First-principles data

crystal; symmetry; method; mean interband ε2 from 800 to 2500 nm
WV12Si3; Pmmm, #47; r²SCAN; 69
SnAl2La8; Immm, #71; r²SCAN; 49
MnScB4; P6/mmm, #191; r²SCAN; 19
ZnPt4; I4/m, #87; r²SCAN; 55